Relaxed structures from a DFT study of SiH3SiHSiH3 adsorbed on Si-terminated tetragonal MoSi2(112) precovered with 6.5 Br per nm²

They can include metastable forms and reference structures, such as a clean host or a free molecule. Learned potentials proposed many of the starting structures, and made any amorphous part.

A slab (Br8H7Mo24Si63), relaxed in rev-vdW-DF2 with the first 48 atoms held:
102
Lattice="12.8556 0 0 -3.222 9.6417 0 0 0 27.5" pbc="T T F"
Si 3.178 3.18 6
Si 9.606 3.18 6
Si -0.039 6.394 6
Si 6.389 6.394 6
Si 3.172 9.608 6
Si 9.6 9.608 6
Si 5.609 2.397 6.673
Si 12.036 2.397 6.673
Si 2.392 5.611 6.673
Si 8.82 5.611 6.673
Si -0.825 8.825 6.673
Si 5.603 8.825 6.673
Mo 1.581 1.583 7.321
Mo 8.009 1.583 7.321
Mo 4.793 4.797 7.321
Mo 11.22 4.797 7.321
Mo 1.576 8.011 7.321
Mo 8.004 8.011 7.321
Si 3.982 0.769 7.968
Si 10.41 0.769 7.968
Si 0.765 3.983 7.968
Si 7.193 3.983 7.968
Si 3.977 7.197 7.968
Si 10.404 7.197 7.968
Si 3.196 3.199 8.641
Si 9.624 3.199 8.641
Si -0.02 6.413 8.641
Si 6.407 6.413 8.641
Si 3.191 9.627 8.641
Si 9.619 9.627 8.641
Mo 5.597 2.385 9.289
Mo 12.024 2.385 9.289
Mo 2.38 5.599 9.289
Mo 8.808 5.599 9.289
Mo -0.836 8.813 9.289
Mo 5.591 8.813 9.289
Si 1.57 1.571 9.937
Si 7.997 1.571 9.937
Si 4.781 4.785 9.937
Si 11.209 4.785 9.937
Si 1.564 7.999 9.937
Si 7.992 7.999 9.937
Si 4 0.787 10.609
Si 10.428 0.787 10.609
Si 0.784 4.001 10.609
Si 7.212 4.001 10.609
Si 3.995 7.215 10.609
Si 10.423 7.215 10.609
Mo 9.607 3.199 11.228
Mo 9.609 9.607 11.246
Mo 3.184 3.197 11.266
Mo -0.025 6.394 11.261
Mo 6.413 6.39 11.291
Mo 3.201 9.632 11.252
Si 5.623 2.393 11.863
Si 11.956 2.405 11.85
Si 2.407 5.606 11.857
Si 8.758 5.664 11.881
Si -0.862 8.821 11.924
Si 5.615 8.828 11.873
Si 8.04 1.614 12.592
Si -1.447 4.746 12.555
Si 1.661 1.536 12.662
Si 4.813 4.774 12.725
Si 1.584 8.022 12.733
Si 8.064 8.042 12.727
Mo 4.031 0.78 13.116
Mo 3.984 7.221 13.091
Mo 10.414 0.786 13.161
Mo 7.233 3.926 13.247
Mo 0.866 4.046 13.236
Mo -2.37 7.242 13.245
Si 3.262 3.114 13.848
Si 0.068 6.399 13.816
Si 6.289 6.687 13.832
Si 3.195 9.558 13.823
Si 9.574 4.792 13.928
Si -0.315 1.878 14.089
Si 9.419 9.245 14.403
Si 5.709 2.24 14.464
Si 9.312 2.559 14.542
Si 2.756 5.501 14.463
Si 5.524 8.96 14.537
Si -0.442 8.679 14.55
Br 6.754 5.242 15.598
Br 0.037 3.417 15.8
Br 10.099 6.204 15.755
Br 5.583 2.19 16.73
Br 2.816 5.505 16.732
Br 9.051 9.274 16.683
Br 9.228 2.628 16.811
Br 5.339 8.639 16.777
H 1.536 8.681 16.758
Si 0.036 8.665 16.883
H 2.32 2.112 17.193
H -0.294 5.529 17.778
Si 2.608 0.949 18.08
Si -0.521 6.893 18.334
H -1.946 7.015 18.763
H 1.396 0.636 18.894
H 3.713 1.3 19.023
H 0.356 7.07 19.535

A slab (Br8H7Mo24Si63), relaxed in rev-vdW-DF2 with the first 48 atoms held:
102
Lattice="12.8556 0 0 -3.222 9.6417 0 0 0 27.5" pbc="T T F"
Si 3.178 3.18 6
Si 9.606 3.18 6
Si -0.039 6.394 6
Si 6.389 6.394 6
Si 3.172 9.608 6
Si 9.6 9.608 6
Si 5.609 2.397 6.673
Si 12.036 2.397 6.673
Si 2.392 5.611 6.673
Si 8.82 5.611 6.673
Si -0.825 8.825 6.673
Si 5.603 8.825 6.673
Mo 1.581 1.583 7.321
Mo 8.009 1.583 7.321
Mo 4.793 4.797 7.321
Mo 11.22 4.797 7.321
Mo 1.576 8.011 7.321
Mo 8.004 8.011 7.321
Si 3.982 0.769 7.968
Si 10.41 0.769 7.968
Si 0.765 3.983 7.968
Si 7.193 3.983 7.968
Si 3.977 7.197 7.968
Si 10.404 7.197 7.968
Si 3.196 3.199 8.641
Si 9.624 3.199 8.641
Si -0.02 6.413 8.641
Si 6.407 6.413 8.641
Si 3.191 9.627 8.641
Si 9.619 9.627 8.641
Mo 5.597 2.385 9.289
Mo 12.024 2.385 9.289
Mo 2.38 5.599 9.289
Mo 8.808 5.599 9.289
Mo -0.836 8.813 9.289
Mo 5.591 8.813 9.289
Si 1.57 1.571 9.937
Si 7.997 1.571 9.937
Si 4.781 4.785 9.937
Si 11.209 4.785 9.937
Si 1.564 7.999 9.937
Si 7.992 7.999 9.937
Si 4 0.787 10.609
Si 10.428 0.787 10.609
Si 0.784 4.001 10.609
Si 7.212 4.001 10.609
Si 3.995 7.215 10.609
Si 10.423 7.215 10.609
Mo 3.208 3.195 11.247
Mo 9.603 3.204 11.246
Mo -0.034 6.412 11.269
Mo 6.415 6.398 11.291
Mo 3.21 9.626 11.29
Mo 9.615 9.605 11.271
Si 2.413 5.61 11.849
Si 5.611 2.406 11.865
Si 12.018 2.414 11.912
Si 8.759 5.628 11.884
Si -0.836 8.817 11.862
Si 5.604 8.823 11.979
Si 8.072 1.635 12.645
Si -1.487 4.747 12.59
Si 8.093 7.998 12.6
Si 1.562 1.584 12.712
Si 4.781 4.784 12.685
Si 1.552 7.987 12.748
Mo 3.962 0.781 13.089
Mo 10.491 0.814 13.15
Mo 0.839 4 13.124
Mo 3.96 7.166 13.135
Mo -2.379 7.253 13.228
Mo 7.198 3.956 13.277
Si 6.257 0.197 13.766
Si 3.167 3.114 13.823
Si -3.199 9.593 13.844
Si 0.043 6.327 13.867
Si 6.259 6.559 13.86
Si 9.522 4.839 14.001
Si 2.558 5.487 14.444
Si -0.455 2.224 14.542
Si 5.437 2.446 14.507
Si 9.348 2.56 14.546
Si -0.511 8.722 14.461
Si 6.803 8.707 14.723
Br 3.831 8.577 15.532
Br 6.652 5.112 15.694
Br 9.858 6.426 15.741
H 1.634 2.429 16.601
Br 2.791 5.436 16.713
H -0.296 5.582 16.739
Br -0.428 8.744 16.729
Br 5.26 2.164 16.758
Si 0.144 2.397 16.832
Br 9.009 2.424 16.788
Br 7.139 8.497 16.942
Si -0.443 4.488 17.74
H 10.995 4.455 18.214
H 9.76 9.135 18.369
Si -0.199 0.921 18.635
H 0.44 4.76 18.915
H 11.268 1.042 19.168
H 0.748 1.435 19.676

A slab (Br8Mo24Si60), relaxed in rev-vdW-DF2 with the first 48 atoms held:
92
Lattice="12.8556 0 0 -3.222 9.6417 0 0 0 27.5" pbc="T T F"
Si 3.178 3.18 6
Si 9.606 3.18 6
Si -0.039 6.394 6
Si 6.389 6.394 6
Si 3.172 9.608 6
Si 9.6 9.608 6
Si 5.609 2.397 6.673
Si 12.036 2.397 6.673
Si 2.392 5.611 6.673
Si 8.82 5.611 6.673
Si -0.825 8.825 6.673
Si 5.603 8.825 6.673
Mo 1.581 1.583 7.321
Mo 8.009 1.583 7.321
Mo 4.793 4.797 7.321
Mo 11.22 4.797 7.321
Mo 1.576 8.011 7.321
Mo 8.004 8.011 7.321
Si 3.982 0.769 7.968
Si 10.41 0.769 7.968
Si 0.765 3.983 7.968
Si 7.193 3.983 7.968
Si 3.977 7.197 7.968
Si 10.404 7.197 7.968
Si 3.196 3.199 8.641
Si 9.624 3.199 8.641
Si -0.02 6.413 8.641
Si 6.407 6.413 8.641
Si 3.191 9.627 8.641
Si 9.619 9.627 8.641
Mo 5.597 2.385 9.289
Mo 12.024 2.385 9.289
Mo 2.38 5.599 9.289
Mo 8.808 5.599 9.289
Mo -0.836 8.813 9.289
Mo 5.591 8.813 9.289
Si 1.57 1.571 9.937
Si 7.997 1.571 9.937
Si 4.781 4.785 9.937
Si 11.209 4.785 9.937
Si 1.564 7.999 9.937
Si 7.992 7.999 9.937
Si 4 0.787 10.609
Si 10.428 0.787 10.609
Si 0.784 4.001 10.609
Si 7.212 4.001 10.609
Si 3.995 7.215 10.609
Si 10.423 7.215 10.609
Mo 9.601 3.204 11.241
Mo 3.192 3.197 11.261
Mo -0.027 6.403 11.272
Mo 6.414 6.398 11.302
Mo 3.205 9.624 11.285
Mo 9.617 9.602 11.283
Si 2.416 5.613 11.846
Si 5.617 2.405 11.864
Si 11.997 2.423 11.855
Si 8.757 5.626 11.884
Si -0.833 8.815 11.864
Si 5.597 8.82 11.978
Si 8.059 1.627 12.646
Si -1.491 4.758 12.575
Si 8.095 7.994 12.598
Si 1.595 1.571 12.682
Si 4.79 4.783 12.692
Si 1.566 7.999 12.745
Mo 3.972 0.783 13.096
Mo 10.486 0.82 13.142
Mo 3.957 7.161 13.147
Mo 0.836 4.016 13.174
Mo -2.374 7.243 13.226
Mo 7.205 3.957 13.275
Si 6.274 0.175 13.78
Si 3.189 3.12 13.832
Si 0.046 6.365 13.849
Si 6.259 6.592 13.878
Si -3.189 9.566 13.866
Si 9.534 4.838 13.998
Si -0.492 2.253 14.29
Si 5.472 2.435 14.506
Si 9.323 2.569 14.535
Si 2.559 5.494 14.468
Si -0.498 8.722 14.466
Si 6.888 8.724 14.754
Br 3.88 8.556 15.556
Br 6.684 5.139 15.695
Br 10.018 6.319 15.783
Br 2.496 5.415 16.738
Br -0.513 8.796 16.733
Br 5.303 2.17 16.758
Br 9.1 2.463 16.793
Br 7.411 8.573 16.941
